| Formula | Method | Remark | Electronic dielectric constant ε<sub>el</sub> | Relative permittivity ε<sub>r</sub> (static) |
|---|---|---|---|---|
| amorphous Sn59Al22W19 oxide | r2SCAN+rVV10 | a learned potential made the glass | 3.94 | 13.4 |
| amorphous Si56Zr24Al20 oxynitride with 10% N | r2SCAN+rVV10 | a learned potential made the glass | 2.98 | 7.97 |
| amorphous 96.9SiO<sub>2</sub>·3.1La<sub>2</sub>O<sub>3</sub> | r2SCAN+rVV10 | a learned potential made the glass; the cells have voids | 2.21 | 4.44 |
| amorphous 61In<sub>2</sub>O<sub>3</sub>·39Al<sub>2</sub>O<sub>3</sub> | r2SCAN+rVV10 | a learned potential made the glass | 3.77 | 12.9 |